Simulation summary

r2SCAN with a full core hole run on amorphous InGaZnO4, O atom (of a hydroxyl; neighbours Zn at 1.99 Å (which has 4 O), In at 2.18 Å (6 O), Zn at 2.31 Å (5 O); H at 0.978 Å; 0.98 Å from the defect) at interstitial H (charge +1; as a hydroxyl; nearest metals Zn at 2.3 Å, In at 2.5 Å, Zn at 2.6 Å, Ga at 2.6 Å and Zn at 2.8 Å) (remark: such values missed their lab check; a learned potential made the glass) finished: O K-edge XAS onset shift vs. the same atom in the defect-free structure = 1.63 eV, ΔE_centroid (O K-edge XAS, relative to the same atom without the defect) = 0.69 eV